InGaZnO4 quenched into the amorphous state at 270 K ps⁻¹, In atom (bonded to 6 O at 2.07 to 2.55 Å), defect-free, quenched sample 3 by r²SCAN (remark: such values missed their lab check, which had only other elements; a learned potential made the glass; the sign means little, as η is near 1) => nuclear quadrupole interaction constant C_Q(¹¹⁵In) 253 MHz, asymmetry parameter η of the electric field gradient tensor 0.90
gaseous MoCl(NCMe), name: (acetonitrile)chloromolybdenum by CCSD(T)//ωB97X-D3(BJ) (remark: not checked against measurements; a ground state's spin is unsure) => vertical ionization potential 7.17 eV, AIE 6.86 eV, adiabatic electron affinity (AEA) 0.77 eV
a-SiO2 (4.1 OH/nm²), inhibitor layer of pyridine (bound by pyridine → pyridine*), 1.45 nm² cell by optB88-vdW//r²SCAN+rVV10 (remark: r2SCAN+rVV10 missed its lab check on layers' densities and losses; one more molecule would fit; one patch of a glass that a learned potential made; the slab has a lower form; this layer may not form) => saturation coverage θ_sat (filled until no sites remain or further molecules gain over 0.5 eV less than the first) 2.1 molecules per nm²
H-terminated Si(110) (one H per surface Si atom), etch step (*Si)(*SiH)2SiH + HF(g) + NH3(g) → (*Si)(*SiH)2SiF + H2(g) + NH3(g) (HF replacing H, with NH3 as the proton's relay), 1.25 nm² cell by rev-vdW-DF2//r²SCAN+rVV10 (remark: r2SCAN+rVV10 missed its lab check on barriers) => activation energy from the adsorbed state 0.84 eV, transition-state energy relative to the separated reactants -0.02 eV, backward activation energy Ea,b (adsorbed products as reference) 1.20 eV
Mo(110) with 3.6 Br per nm² on its terrace, etch step *MoBr2 + *Br → MoBr3(g) (the Mo is an adatom, and takes Br from the terrace), 1.12 nm² cell by RPBE//r²SCAN+rVV10 (remark: not checked against measurements; other bonds change too) => surface reaction energy before product desorption 0.61 eV
monoclinic HfO2, complex formed by an O vacancy and substitutional Sn on the Hf site, on the O site with 3 Hf neighbours at a mean 2.08 Å, net spin 1 μB at charge +1 and 0 μB at charge 0 by HSE06 (remark: one charge is never the lowest (negative U); the host also self-traps holes; such barriers missed their lab check, and real ones can be far lower) => classical hole capture barrier at charge 0 from the configuration coordinate diagram 0.47 eV, Eb (Marcus), hole capture, q = 0 0.35 eV
M-phase (P21/c) Hf0.5Zr0.5O2 (111) film with 2 layers of metal ions and vacuum on both sides, Hf and Zr in alternate planes, in-plane lattice relaxed, with areas as cut, bare by r²SCAN+rVV10 (remark: not checked against measurements; the film left that phase as it relaxed, and what it became depends on the search) => surface excess energy per unit area relative to the parent crystal, averaged over both sides 1.100 J m-2, ΔE vs. bulk monoclinic (P21/c) 840.5 meV per cation, size of the vacuum-level shift from one face to the other 0.00 eV
single Y atom on unsupported 1H-phase MoS2 monolayer with a pore left by removing one Mo and its full shell of six S by HSE06+rVV10 on r²SCAN+rVV10 geometries (remark: not checked against measurements; the empty opening is metastable; leaving the opening costs more) => energy barrier for passing through the monolayer from the landing site 0.90 eV